r2SCAN run on hexagonal La2O3 (P-3m1), Zr on La's site, in its lowest form at each charge (remark: not checked against measurements) finished: minimum eigenvalue of the elastic dipole tensor P(q = +1), electron chemical potential at the VBM (positive for a defect that expands the host) = -11.1 eV, middle principal elastic dipole moment at charge +1, Fermi level at VBM (sign convention: positive expands the crystal) = -9.0 eV, largest elastic dipole eigenvalue at charge +1, Fermi energy at the valence-band maximum (positive if the lattice expands) = -3.9 eV
r²SCAN+rVV10 run on otherwise Cl-covered Ge(001)-2×1, reaction H* + H* → H2(g) (recombinative desorption) at the two atoms of one dimer (Ge-H and Ge-H), 2.56 nm² cell (remark: not checked against measurements) finished: energy change of reaction, final state = separated products = 1.41 eV, reaction energy with products still adsorbed = 1.31 eV, desorption energy of the gas-phase product = 0.11 eV
transition-state theory on r²SCAN+rVV10 run on methyl-terminated amorphous SiO2 with residual OH (2.8 Si-CH3 and 1.4 OH per nm²), a model of SiOCH, reaction OH* + HexSH → C6H13S* + H2O (HexSH = hexanethiol), 1.45 nm² supercell, gas pressure 10 Pa (remark: this method missed its lab check on sticking probabilities; one patch of a glass that a learned potential made; the slab may have a lower form) finished: activation energy for reaction out of the adsorbed state from the Arrhenius equation at 250 °C = 1.65 eV, log10(ν / s⁻¹) of the reaction out of the adsorbed state at 250 °C = 11.9, log10(k/s⁻¹) from the adsorbed state at 250 °C = -4.0, log10(k_−1/s⁻¹) for the reverse step at 250 °C = 3.2, lg of the reactive collision probability at the surface at 250 °C = -14.4
r2SCAN run on layer-ordered wurtzite GaN with Sc on 33.3% of cation sites, all in every second (0001) cation layer, σ = 0, Ga32Sc16N48 supercell (remark: not checked against measurements) finished: thickness-mode electromechanical coupling coefficient kt² = 5.0 %